According to r2SCAN, a neutral vacant At site (Va_At) (next to 1 Mg and 2 Sn) in a sheet of At4 Mg1 Sn1 (supercell of 36 atoms) has an out-of-plane distance between the outermost atoms of 3.949 Å, an average outward displacement of the defect's nearest neighbors of -0.094 Å and a largest displacement of a host atom of 0.541 Å.
At the r2SCAN level, a neutral vacant Ac site (Va_Ac) in a sheet of Ac2 Br2 Si1 (supercell of 35 atoms) shows an out-of-plane distance between the outermost atoms of 7.284 Å, an average outward displacement of the defect's nearest neighbors of 0.259 Å and a largest displacement of a host atom of 0.432 Å.
At the r2SCAN level, substitutional I on the Se site (I_Se) (site 3 of 3) in a sheet of Pt1 Se3 Te1 V1 (5.56% I doping) shows an out-of-plane distance between the outermost atoms of 3.353 Å, an average distance from the impurity site to the 3 nearest atoms of 2.889 Å and a change in the in-plane area per atom of 0.614 %.
According to r2SCAN, a neutral vacant Te site (Va_Te) (next to 2 Ti and 1 Zr) in a sheet of Te6 Ti1 Zr2 (supercell of 27 atoms) has an out-of-plane distance between the outermost atoms of 3.677 Å, an average outward displacement of the defect's nearest neighbors of 0.368 Å and a largest displacement of a host atom of 0.400 Å.
At the r2SCAN level, a neutral Se-on-Te antisite defect (Se_Te) in a sheet of In2 S1 Se1 Te1 (supercell of 35 atoms) shows an out-of-plane distance between the outermost atoms of 6.830 Å, an average outward displacement of the defect's nearest neighbors of -0.042 Å and a largest displacement of a host atom of 0.065 Å.
According to r2SCAN, a neutral vacant S site (Va_S) (site 1 of 3) in a sheet of Bi5 S3 Sb1 Te6 (supercell of 30 atoms) has an out-of-plane distance between the outermost atoms of 7.727 Å, an average outward displacement of the defect's nearest neighbors of -0.107 Å and a largest displacement of a host atom of 0.493 Å.
According to r2SCAN, a neutral Ta-on-Zr antisite defect (Ta_Zr) in a sheet of S6 Ta1 Zr2 (supercell of 27 atoms) (remark: doubtful: the cells may differ in a second way, such as a distortion that only some of them made, so their differences needn't come from the stated change) has an out-of-plane distance between the outermost atoms of 3.254 Å and a largest displacement of a host atom of 0.326 Å.
At the HSE06 level, substitutional Se on the S site (Se_S) (site 2 of 3) in a sheet of ordered WS1.5Te0.5 (8.33% Se doping) shows an out-of-plane distance between the outermost atoms of 3.485 Å, an average distance from the impurity site to the 3 nearest atoms of 2.519 Å and a change in the in-plane area per atom of 0.587 %.
At the r2SCAN level, a neutral vacant Hf site (Va_Hf) in a sheet of Ag2 Cl6 Hf1 (supercell of 36 atoms) shows an out-of-plane distance between the outermost atoms of 3.299 Å, an average outward displacement of the defect's nearest neighbors of 0.239 Å and a largest displacement of a host atom of 0.412 Å.
At the HSE06+D3 level, a free-standing 2D crystal of Ca1 H1 I1 (P4/nmm) (number of layers: 1) shows an out-of-plane distance between the outermost atoms of 5.644 Å and a length of lattice vector a of 3.990 Å.
At the r2SCAN level, a neutral Al vacancy in a sheet of CuAlTe2 (36-atom cell) shows an out-of-plane distance between the outermost atoms of 3.433 Å, an average outward displacement of the defect's nearest neighbors of -0.054 Å and a largest displacement of a host atom of 0.254 Å.
At the HSE06 level, a neutral vacant Sn site (Va_Sn) (6-fold site) in a sheet of S3 Sn2 (supercell of 30 atoms) shows an out-of-plane distance between the outermost atoms of 4.670 Å, an average outward displacement of the defect's nearest neighbors of 0.210 Å and a largest displacement of a host atom of 1.601 Å.
According to r2SCAN, Ta substituting for Ti in a sheet of TiS2 (11.1% Ta) has an out-of-plane distance between the outermost atoms of 2.858 Å, an average distance from the impurity site to the 6 nearest atoms of 2.445 Å and a change in the in-plane area per atom of -0.274 %.
At the PBEsol level, a thin (001)-oriented layer of Li1 O2 Yb1 (thickness ≈ 7 Å) (remark: doubtful) shows an out-of-plane distance between the outermost atoms of 4.894 Å.
At the PBEsol level, a thin (11-20)-oriented layer of Ba1 F6 Ti1 (ca. 7 Å thick, outermost fluorine exchanged for hydrogen) shows an out-of-plane distance between the outermost atoms of 5.761 Å and a distance from a substituted site to the nearest host atom in the film of 1.759 Å.
At the r2SCAN level, a neutral S-on-Sb antisite (3-fold site) in a sheet of Sb2AsS2 (30-atom cell) shows an out-of-plane distance between the outermost atoms of 3.055 Å, an average outward displacement of the defect's nearest neighbors of 0.158 Å and a largest displacement of a host atom of 0.529 Å.
At the HSE06+D3 level, a free-standing 2D crystal of H1 Nb1 S2 (R3m) (thickness of 4 layers) shows an out-of-plane distance between the outermost atoms of 22.30 Å and a mean interlayer distance of 6.353 Å.
At the HSE06 level, Sb substituting for S (site 1 of 2) in a sheet of ZrS2Br2 (8.33% Sb) shows an out-of-plane distance between the outermost atoms of 4.530 Å, an avg. dopant–NN distance of 2.385 Å and a change in the in-plane area per atom of 1.665 %.
At the r2SCAN level, a neutral Te-on-Se antisite defect (Te_Se) in a sheet of Se1 Te1 Zr1 (supercell of 48 atoms) shows an out-of-plane distance between the outermost atoms of 3.660 Å, an average outward displacement of the defect's nearest neighbors of 0.025 Å and a largest displacement of a host atom of 0.053 Å.
According to r2SCAN, substitutional I on the Te site (I_Te) (6-fold site) in a sheet of Bi3 Te4 (6.25% I doping) has an out-of-plane distance between the outermost atoms of 10.89 Å, an average distance from the impurity site to the 6 nearest atoms of 3.391 Å and a change in the in-plane area per atom of 1.556 %.
At the r2SCAN level, substitutional As on the S site (As_S) in a sheet of ordered HfS0.5Se1.5 (12.5% As doping) shows an out-of-plane distance between the outermost atoms of 3.250 Å, an average distance from the impurity site to the 3 nearest atoms of 2.627 Å and a change in the in-plane area per atom of -0.371 %.
According to r2SCAN, a neutral vacant Pb site (Va_Pb) in a sheet of Pb1 Te2 Zn1 (supercell of 36 atoms) has an out-of-plane distance between the outermost atoms of 5.162 Å, an average outward displacement of the defect's nearest neighbors of -0.181 Å and a largest displacement of a host atom of 0.280 Å.